First-principles data

| Formula | Symmetry | Case | Functional | Remark | Result |
|---|---|---|---|---|---|
| a-InGaZnO (In:Ga:Zn = 5:1:6) with one O atom replaced by F | - | O site originally coordinated by three In atoms at 2.14, 2.20 and 2.21 Å | DFT-r2SCAN | a learned potential made the glass; not checked against measurements; one site in one model | Fermi level, counted upwards from the conduction band minimum, at which the ion takes two electrons and parts into a neutral O vacancy and a distant ion (charge +1) 0.81 eV |
| an O vacancy near the interface of HfO2 on Si(001) | - | 6.5 Å into the amorphous HfO2 from interface 1, the upper (001) face of Si against HfO2, total charge +2, reaction: H in the O vacancy + H on a nearby anion → the vacancy + H2 | HISS | one path at one site in one model; the end was held apart, and is no minimum; the H2 is bound to the site; a doubtful saddle; no saddle lies above both ends; not checked against measurements | E_a,rev 0.00 eV |
| InP | F-43m | ordered alloy with Sb on 1 of 8 P sites, neutral In8P7Sb cell of symmetry F-43m, in tension along [111], other stresses relaxed | DFT-PBEsol | - | tensile Cauchy stress σ at a strain of 15% 11.1 GPa; tensile Cauchy stress σ at a strain of 16.4% 11.2 GPa; tensile Cauchy stress σ at a strain of 17% 11.2 GPa; tensile Cauchy stress σ at a strain of 17.5% 11.1 GPa; tensile Cauchy stress σ at a strain of 18.1% 11.0 GPa; tensile Cauchy stress σ at a strain of 18.8% 10.5 GPa |
| ZnO | - | Te-on-O substitution (Te(O)), overall spin moment 1 μB when the defect charge is +1, 0 μB when it is 0 | DD-r²SCAN | such values missed their lab check | structural relaxation energy of the q = +1 state from the atomic positions of the q = 0 state 0.63 eV; Huang–Rhys factor S for relaxation in charge state +1 from the geometry of charge state 0 21; effective mode energy in charge state +1, one-dimensional +1/0 configuration coordinate 23 meV; structural relaxation energy of the q = 0 state from the atomic positions of the q = +1 state 0.68 eV; Huang–Rhys factor S for relaxation in charge state 0 from the geometry of charge state +1 22; effective mode energy in charge state 0, one-dimensional +1/0 configuration coordinate 25 meV |
| amorphous In-Ga oxide (In:Ga = 1:2) | - | O atom (bonded to 1 In and 2 Ga at 1.91 to 2.17 Å), defect-free, quenched sample 8 | LAK on r²SCAN geometries | such values missed their lab check; a learned potential made the glass | ¹⁷O NMR quadrupolar coupling parameter C_Q 4.92 MHz |
| ferroelectric orthorhombic (Pca2_1) Hf0.5Zr0.5O2 with 1.56% uncompensated oxygen vacancies (per O site) | - | (111) layer, -2% biaxial strain, one quasi-random Hf16Zr16O63 structure, lowest polarization-inversion path found with no constraint on the path, 32 formula units | DFT-r2SCAN | not checked against measurements; a path that begins at a vacancy wasn't tried | ΔE_sw (switching barrier) 29.3 meV per formula unit |
| an O vacancy with added S near the interface of monoclinic HfO2(001) on amorphous SiO2 | - | 0.2 Å into the monoclinic HfO2 from interface 1 | DFT-r2SCAN | one site in one model; shallow levels aren't counted; the defect moves or rebonds away from this site; includes a wider rearrangement of the stack | lowest-formation-energy charge state at the VBM of monoclinic HfO2 2 e; stable q for E_F = CBM of monoclinic HfO2 0.00 e |
| a single Ta adatom on Rh(111) | - | - | transition-state theory on PBEsol | the same calculation in r2SCAN+rVV10 missed its lab check on barriers | site-to-site jump frequency per path along the easiest direction at 25 °C 220000 s⁻¹; site-to-site jump frequency per path along the easiest direction at 100 °C 5.7e+06 s⁻¹; site-to-site jump frequency per path along the easiest direction at 250 °C 2.3e+08 s⁻¹; site-to-site jump frequency per path along the easiest direction at 400 °C 1.8e+09 s⁻¹ |
| Cl-covered Ta(110) at a coverage of 1.1 Cl atoms/nm², starting from the clean surface | - | cell area 0.92 nm² | r²SCAN+rVV10 | - | mean Bader charge of added Cl bonded to 3 Ta -0.72 e; average Cl–Ta bond length of added Cl bonded to 3 Ta 2.598 Å |
| adsorbed Au monomer on compressively strained Cu(110) (3%, biaxial) | - | - | RPBE | not checked against measurements | adatom migration barrier for hopping in the most favourable direction 0.345 eV; ΔE_hop, second easiest direction 0.667 eV; adatom–surface atom exchange barrier, E_ex 0.249 eV |
| ZrSi2 | Cmcm | Ta migration by the vacancy mechanism, on Zr's site, paired with a vacancy of Zr, axes c < a < b | DFT-r2SCAN | not checked against measurements | vacancy–solute binding energy, positive for attraction 0.30 eV |
| α-cristobalite SiO2(101) surface with 4.9 single silanol groups per nm² | - | band of the bend of CH bonded to two C and Hf (the 5th highest in wavenumber of 5 such; 3 modes per cell) at the reacting site before the step O-Hf(C5H5)(OH)2* + H2O → O-Hf(OH)3* + CpH (earlier: HfCp(NMe2)3 binds at O-H and loses NMe2 as HNMe2, then H2O replaces the grafted group's NMe2 with OH, releasing HNMe2 (twice)), simulation cell of 1.6 nm² | DFT-PBEsol | not checked against measurements; rough, from few k-points | in-plane infrared intensity I_x + I_y per cell 87 km/mol |
| L10 TiAl(101) / 7 atomic planes of N-terminated rock-salt TiN(111) / L10 TiAl(101) junction | - | bottom to top, 2:4:2 surface-cell matching, strain up to 4%, close-packed rows parallel, leads aligned | DFT-r2SCAN | an idealized interface | bottom TiAl net charge per area (Bader partitioning) 15.8 e/nm²; net sheet charge density of the TiN (Bader partitioning) -31.6 e/nm²; net Bader charge per unit area of the upper TiAl 15.8 e/nm² |
| aqueous Zr-O scission with the HF/H3O⁺ pair as the etchant (ZrF3-OZr(OH)3 cluster for ZrO2) | - | 3 more waters included explicitly, 1 mol dm⁻³ etchant with its components already associated, metal first takes up the new ligand | ωB97M-V/C-PCM//B3LYP-D4 | this method missed its lab check; the metal has fewer neighbors than in many solids, so may react far more easily than its film; the metal may hold too few waters; ωB97M-V's barriers on metals are below measured ones; forms with a further bridge, which can be much lower, were left out | Gibbs energy of activation at 25 °C taken as the largest increase from the reactants or any preceding minimum 33.0 kJ/mol; common logarithm of the transition-state theory (TST) rate per bond per second with 1 molar pre-associated etchant at 25 °C 7.0 |
| OH⁻ attack, with N(CH3)4⁺, on the Si-Si bond of SiH-Si in water, at a corner site of a ten-atom Si cluster capped with H that models a Si(111) surface | - | associative mechanism, 3 additional explicit waters, preformed etchant complex at 1 mol/L | ωB97M-V/SMD//B3LYP-D4 | this method missed its lab check | Gibbs energy of activation at 25 °C taken as the largest increase from the reactants or any preceding minimum 49.8 kJ/mol; common logarithm of the transition-state theory (TST) rate per bond per second with 1 molar pre-associated etchant at 25 °C 4.1 |
| non-crystalline In–Ga–Zn oxide with [In]:[Ga]:[Zn] = 1:1:2 | - | O atom (bonded to 1 In, 1 Ga and 2 Zn at 1.86 to 2.32 Å), defect-free quenched configuration #7 | LAK on r²SCAN geometries | such values missed their lab check; a learned potential made the glass | ¹⁷O NMR quadrupolar coupling parameter C_Q -2.01 MHz |
| amorphous In-Zn oxide (In:Zn = 1:2) | - | Zn atom (bonded to 4 O at 1.95 to 1.99 Å), defect-free, quenched sample 4 | r²SCAN with semicore states | such values missed their lab check; a learned potential made the glass | ⁶⁷Zn quadrupolar coupling constant C_Q 8.1 MHz |
| the transition state for diffusion of P into the stepped Ir(211) surface | - | 1.4 P atoms/nm², between its most stable site on the surface and that up to 2.15 Å deep | rev-vdW-DF2 | the saddle leads to a state with a displaced host atom | largest shift in a host atom's position 1.53 Å; strain energy in the host matrix 3.24 eV |
| MoCp2Cl2 adsorbed on Mo(110) precovered with 6.8 Cl per nm² | - | A = 1.75 nm² | RPBE//rev-vdW-DF2 | the same calculation in rev-vdW-DF2 missed its lab check on clean surfaces; an adsorbed state may be short-lived; it may split as it lands; it binds differently on the clean surface | change in adsorption energy relative to the clean surface (positive = weaker binding) 1.59 eV |
| amorphous indium zinc oxide with an atomic In:Zn ratio of 2:1 | - | O atom (bonded to 4 In at 2.10 to 2.28 Å), defect-free quenched configuration #6 | LAK on r²SCAN geometries | such values missed their lab check; a learned potential made the glass | ¹⁷O NMR quadrupolar coupling parameter C_Q -1.05 MHz |
| sinoite (Si2N2O) | - | antisite O on the N sublattice adjacent to a B-on-Si substitution (O(N)–B(Si)), charge 0, C1 symmetry, atom: the defect's O, with 2 Si as neighbours | DFT-r2SCAN | - | Einstein frequency along the stiffest axis (all other atoms fixed) 880 cm-1; second-highest vibrational wavenumber from the single-atom partial Hessian (all other atoms frozen) 549 cm-1; lowest vibrational wavenumber from the single-atom partial Hessian (all other atoms frozen) 342 cm-1 |
| a-InGaZnO4 terminated by OH at an areal density of 6.9 nm⁻² | - | band of the Si-N stretch of N bonded to two C and Si (mixed with the symmetric N-C stretch of CH3 bonded to N; one mode per cell) at the reacting site before the step O-H* + O-SiMe2(NMe2)* → (O)2SiMe2* + HNMe2 (earlier: SiMe2(NMe2)2 binds at O-H and loses NMe2 as HNMe2), simulation cell of 1.2 nm² | DFT-PBEsol | such values missed their lab check in r2SCAN+rVV10; one small patch, and a learned potential made the glass | harmonic wavenumber 587 cm-1 |
| β-Si3N4 | - | Ge-on-Si substitution adjacent to a C-on-Si substitution (Ge(Si)–C(Si)), net spin moment: 1 μB for charge +1, 0 μB for charge 0, metastable defect configuration for charge 0 | DFT-HSE06 | one vibration describes it poorly; from an extrapolated curve; such values missed their lab check | Huang–Rhys factor S for relaxation in charge state +1 from the geometry of charge state 0 31 |
| V2AlC | P6_3/mmc, hexagonal | Cl interstitial defect (Cl(i)), most favorable position, Cl surrounded by 3 Al and 2 V atoms, supplied by HCl decomposition with H2 evolution | PBEsol on rescaled r²SCAN geometries | not checked against measurements | solution energy without ZPE correction 3.92 eV; solution energy with zero-point vibrational energy (ZPVE) evaluated at the r2SCAN level 3.93 eV |